## MgZnTaN3 in Cc
HSE06 results
net magnetization: 0.0 μB per atom

## beta-LiNaO4S in P31c
r²SCAN results
mass density: 2.55 g/cm3
energy above the convex hull of competing phases: -3 meV per atom
cohesive energy: 4.43 eV per atom
observed: density = 2.54 g/cm³ (hexagonal)

## As8In2Mg3Sn3 in P-42m
r²SCAN+rVV10 results
bulk elastic modulus: 56 GPa

## Y5Ge3 in P63/mcm, (0001) surface
RPBE results
adsorption energy of intact CH4 (RPBE): -0.09 eV

## AlLiMg2O8V4 in C222
r²SCAN+U results
E(lowest non-FM order) − E(FM): -252 meV per magnetic atom

## CsInW2O8 in P-3m1
r²SCAN results
ε_∞ (r2SCAN): 2.69

## CuO in P2_1/c, (0 1 0)-oriented surface
r²SCAN+U+rVV10 results
work function: 5.9 eV
observed: CuO (C2/c): work function = 5.34 eV (photoemission)

## Rh2Ru3Si4Zn in C2/m
r²SCAN results
mass density: 9.07 g/cm3
energy above the convex hull of competing phases: 74 meV per atom
cohesive energy: 5.59 eV per atom
density of states at the Fermi energy: 0.20 per eV per atom